Within HISS, substitutional Cl on the O site in amorphous In-Zn-O (In:Zn = 1:3) (site: O, original first shell: 3 Zn at 1.95/1.98/2.01 Å + 1 In at 2.22 Å) (remark: a learned potential made the glass; not checked against measurements; one site in one model) is found to have an E<sub>c</sub> − ε(1+/1-) of -1.19 eV.

Within r2SCAN+rVV10, the reaction O-H* + HBpin → O-B(pin)* + H2 (HBpin = pinacolborane) on amorphous SiO<sub>2</sub> with 4.1 OH/nm² (surface cell area 1.45 nm²) (remark: not checked against measurements; one patch of a glass that a learned potential made; the slab has a lower form) is found to have a ΔE<sub>rxn</sub> (separated reactants → adsorbed products) of -1.01 eV, an E(separated products) − E(separated reactants) of -0.94 eV and a product desorption energy of 0.06 eV.

C on As's site next to interstitial H in cubic BAs [F-43m] (in its lowest form at each charge) was studied in DD-r2SCAN (remark: not checked against measurements), where its lowest principal value of the force dipole tensor at defect charge q = -1, Fermi level at the top of the valence band (positive when it dilates the crystal) equals -13.8 eV, its second-largest principal value of the elastic dipole tensor P<sub>ij</sub> at q = -1 with the Fermi level at the valence band edge (positive sign for expansion) equals -13.8 eV and its P<sub>1</sub> in the -1 charge state for E<sub>F</sub> = E<sub>v</sub> (elastic dipole principal values ordered P<sub>1</sub> ≥ P<sub>2</sub> ≥ P<sub>3</sub>, positive for dilatation of the crystal) equals 8.7 eV.

An O atom (bonded to 3 In and 1 Zn at 2.03 to 2.19 Å) in amorphous InGaZnO4 (cooled at 270 K/ps) (defect-free, quenched sample 7) was studied in r2SCAN (remark: such values missed their lab check; a learned potential made the glass), where its nuclear quadrupole coupling constant C_Q of ¹⁷O equals -1.71 MHz and its quadrupolar asymmetry parameter η<sub>Q</sub> equals 0.23.

Within RPBE ΔSCF on r2SCAN+rVV10 geometries, a surface W atom (bonded to 10 W, and to Mo and Cl of the adsorbate; level with the adsorbate-free surface's top heavy atom; one of 2 alike) beside the adsorbed product of the step MoCl3* → MoCl2* + Cl* (earlier: MoCl5 dissociates at its bond to Cl, then the fragment gives Cl to the face) on adsorbate-free W(110) (areal coverage of 0.88 per square nanometer) (remark: its lab check passed, but had no case like this; one Cl had left the Mo atom beforehand, which the equation doesn't show; the product may have lower forms) is found to have a binding energy of the W 4f7/2 photoemission line (zero at the Fermi level, calibrated using one measured line) of 31.28 eV and a XPS chemical shift of W 4f7/2 from the substrate component of -0.11 eV.

Within LDA on rescaled PBEsol geometries, the step along [1-11] on the (110) surface of Mo [Im-3m] (unreconstructed, one layer high, from the vicinal (6 5 -1) surface with terraces 14.1 Å wide) (remark: such dipoles came out smaller than the few measured ones) is found to have a step-induced dipole moment μ per edge repeat (μ > 0 lowers the work function) of 0.152 D.

Within HSE06, a chlorine substitutional in diamond cubic Si [Fd-3m] (total magnetic moment 0 μB for q = +1 and 1 μB for q = 0) (remark: the spin is unsure; may be a broken-symmetry spin state) is found to have an ε(1+/0) − E<sub>v</sub> of 0.76 eV and an E<sub>c</sub> − ε(1+/0) of 0.38 eV.

Within r2SCAN-D4//ωB97X-D3(BJ), the gas-phase dissociative electron attachment e⁻ + BH(OtBu) → BH⁻ + OtBu (remark: not checked against measurements) is found to have a thermodynamic energy threshold E<sub>thr</sub> at 0 K of 4.95 eV.

Within PBEsol ΔSCF on HSE06 geometries, an added N atom (bonded to 2 H at 1.00 to 1.01 Å and 1 Si at 1.72 Å; 0.4 Å into the amorphous SiO2 from the interface) at a regular Si-Si bond with added H and NH2 (charge 0; 0.4 Å into the Si from the interface) in a stack of SiO<sub>2</sub>/Si(001) (model 2) (remark: atoms' shifts narrowly missed their lab check; one small model of the interface) is found to have a Si-VBM-referenced N 1s binding energy E<sub>b</sub> with single-line calibration to experiment of 398.25 eV.

Within LC-ωPBE-D3(BJ)/SMD//B3LYP-D4, the cleavage of the Ge–H bond in Ge(OH)<sub>3</sub>-H by aqueous HF (explicit solvation by 3 further H2O, 1 mol dm⁻³ etchant, associative mechanism as an alternative to the lowest route found) (remark: this method missed its lab check; ωB97M-V's barriers for Ge and SiGe are far above those from measured etch rates) is found to have a Gibbs free energy barrier at 25 °C (largest rise from the reactants or any preceding minimum) of 133.1 kJ mol⁻¹.

β-Ga2O3 (C2/m) with I on 2.78% of the O sites (1.6×10²¹ cm⁻³) (periodic array of neutral dopants, site beside 3 Ga (1 of them tetrahedral), at the undoped r2SCAN lattice, no spin-orbit coupling) was studied in HSE06 on r2SCAN geometries (remark: this method missed its lab check; forms that distort the whole host were lower), where its calculated change in E<sub>g</sub> with doping (host-like valence edge to host-like conduction edge) equals -0.004 eV.

a 2-atom Mo cluster on bare β-Si3N4(0001) (lowest form found, unreacted with the surface) was studied in HSE06+D3(BJ)//r2SCAN+rVV10 (remark: the same calculation in r2SCAN+rVV10 missed its lab check; an atom lies within the surface; the program warned about an electronic state; the surface is metastable, as it has a lower form), where its binding energy per atom relative to isolated adatoms (positive = bound) equals -0.06 eV, its energy cost of splitting off one atom as an isolated adatom equals -0.11 eV and its cluster binding energy per atom with respect to atoms in vacuum (> 0 if bound) equals 5.20 eV.

the gas-phase reaction Ti(OMe)3(OSiMe3) → Ti(OMe)3 + OSiMe3 was studied in ωB97M(2)//PBE0-D3(BJ) (remark: not checked against measurements), where its bond dissociation enthalpy at 298 K equals 473.4 kJ mol⁻¹.

adsorbed layer of O atoms on Si-terminated C54-TiSi<sub>2</sub>(111) (supercell area of 1.36 nm²) was studied in rev-vdW-DF2, where its Φ(θ = 0.7 nm⁻²) equals 4.75 eV and its average QTAIM (Bader) charge per adsorbate at 0.7 nm⁻² equals -1.41 e.

the gas-phase dissociation IrCl4⁺ → IrCl3⁺ + Cl was studied in ωB97M-V//ωB97X-D3(BJ) (remark: not checked against measurements; a ground state's spin is unsure), where its ΔE<sub>diss</sub>(0 K) equals 2.25 eV.

Ga-doped stepped Ru(10-15) (one dopant atom on the Ru site 3.9 Å below the surface) was studied in r2SCAN+rVV10 on rescaled rev-vdW-DF2 geometries (remark: the same calculation in rev-vdW-DF2 missed its lab check on pure metals), where its formation energy of substitutional Ga at the Ru site relative to GaH<sub>3</sub>(g) − 3/2 H<sub>2</sub>(g) and Ru(s) equals -1.76 eV.